Relaxed structures from a DFT study of a neutral Ca atom on Ga's site in clean GaN(000-1)-2×2 with Ga adatoms

They can include metastable forms and reference structures, such as a clean host or a free molecule. Learned potentials proposed many of the starting structures, and made any amorphous part.

A slab (CaGa62H18N63, net moment 1 μB), relaxed in r2SCAN+rVV10 with the first 45 atoms held:
144
Lattice="11.0051 0 0 -5.5026 9.5307 0 0 0 27.5" pbc="T T F"
H 3.243 0.852 6
H 8.646 2.382 6
H -0.883 3.12 6
H -2.26 4.028 6
H 3.143 5.559 6
H 4.619 6.297 6
H 3.243 7.205 6
H -2.359 8.736 6
H -0.883 9.474 6
N 3.668 0 6.337
N -1.834 3.177 6.337
N 3.668 6.354 6.337
H 9.171 0 6.707
H 0.917 1.588 6.707
H 6.42 1.588 6.707
H 3.668 3.177 6.707
H 0.917 4.765 6.707
H 6.42 4.765 6.707
H -1.834 6.354 6.707
H -4.585 7.942 6.707
H 0.917 7.942 6.707
Ga 3.668 0 8.277
Ga 9.171 0 8.277
Ga 0.917 1.588 8.277
Ga 6.42 1.588 8.277
Ga -1.834 3.177 8.277
Ga 3.668 3.177 8.277
Ga 0.917 4.765 8.277
Ga 6.42 4.765 8.277
Ga -1.834 6.354 8.277
Ga 3.668 6.354 8.277
Ga -4.585 7.942 8.277
Ga 0.917 7.942 8.277
N 1.834 0 8.915
N 7.337 0 8.915
N -0.917 1.588 8.915
N 4.586 1.588 8.915
N 1.834 3.177 8.915
N 7.337 3.177 8.915
N -0.917 4.765 8.915
N 4.585 4.765 8.915
N -3.668 6.354 8.915
N 1.834 6.354 8.915
N -0.917 7.942 8.915
N 4.585 7.942 8.915
Ga 7.335 0.001 10.849
Ga 1.847 3.177 10.844
Ga -3.667 6.358 10.849
Ga 1.841 0.001 10.866
Ga 4.58 1.596 10.869
Ga 10.084 1.593 10.86
Ga 7.337 3.175 10.867
Ga -0.919 4.761 10.868
Ga 4.581 4.758 10.857
Ga 1.84 6.35 10.868
Ga -0.917 7.948 10.86
Ga 4.588 7.94 10.868
N 3.67 3.179 11.381
N 9.17 0.002 11.509
N 0.91 1.584 11.512
N 6.43 1.585 11.52
N 9.169 3.174 11.527
N 0.916 4.767 11.526
N 6.427 4.77 11.512
N -1.832 6.358 11.508
N 3.669 6.356 11.531
N -4.582 7.944 11.521
N 0.918 7.939 11.512
N -1.835 9.521 11.526
Ga 9.156 0.005 13.45
Ga 0.856 1.561 13.448
Ga 6.47 4.807 13.45
Ga -1.834 6.37 13.45
Ga 6.449 1.555 13.469
Ga 9.155 3.171 13.474
Ga 0.86 4.784 13.471
Ga 3.68 6.409 13.476
Ga 0.919 7.936 13.453
Ga -4.573 7.953 13.469
Ga -1.821 9.489 13.474
Ca 3.629 3.236 13.617
N 1.83 0.022 14.132
N 10.044 1.573 14.135
N 7.319 3.191 14.132
N -0.971 4.78 14.09
N -3.633 6.386 14.132
N 1.834 6.353 14.136
N -0.892 7.905 14.136
N 4.599 7.993 14.09
N 1.856 9.488 14.133
N 4.706 1.381 14.158
N 1.491 3.158 14.246
N 4.769 5.045 14.244
Ga 4.613 1.543 16.027
Ga -0.928 4.778 16.014
Ga 4.582 7.958 16.013
Ga 1.817 0.028 16.089
Ga -0.903 1.59 16.087
Ga 1.746 3.158 16.136
Ga 7.322 3.206 16.089
Ga 4.646 4.832 16.133
Ga 7.329 6.344 16.084
Ga 1.815 6.388 16.097
Ga -0.893 7.943 16.087
Ga 1.823 9.511 16.086
N 3.661 3.19 16.567
N 9.168 0.005 16.667
N 6.439 1.595 16.677
N -1.832 3.187 16.657
N 0.894 4.798 16.689
N -1.836 6.36 16.666
N 3.653 6.391 16.688
N 6.412 7.946 16.658
N -1.848 9.519 16.676
N 0.897 1.573 16.922
N 6.444 4.776 16.92
N 0.911 7.955 16.897
Ga 3.719 3.091 18.515
Ga 3.719 0.107 18.589
Ga 6.303 1.599 18.588
Ga -1.78 3.286 18.579
Ga 0.783 4.79 18.602
Ga -1.784 6.263 18.583
Ga 3.716 6.483 18.601
Ga 6.299 7.95 18.58
Ga 3.723 9.441 18.583
Ga 0.909 1.586 18.99
Ga 6.427 4.772 18.989
Ga 0.912 7.953 18.991
N 4.571 1.615 19.229
N 1.892 3.286 19.319
N -0.934 4.774 19.277
N 4.463 4.771 19.319
N 4.587 7.962 19.278
N 7.392 0.113 19.363
N 9.963 1.599 19.358
N 7.396 3.08 19.364
N 1.891 6.258 19.377
N -3.614 6.468 19.358
N -1.041 7.952 19.362
N -3.612 9.431 19.364
Ga 8.254 1.597 20.302
Ga 2.762 4.75 20.277
Ga -2.757 7.947 20.303
